Simulation summary

formula & space group & theory & shrinkage by the RPA [%] \\
\hline
rhombohedral Sc$_4$P$_3$Te & R$\bar{3}$m & derived from r²SCAN and from the RPA on the volume (on r²SCAN's orbitals) & 1.1 \\
tetragonal MgCu$_2$GeTe$_4$ & I$\bar{4}$2m & derived from r²SCAN and from the RPA on the volume (on r²SCAN's orbitals) & 0.2 \\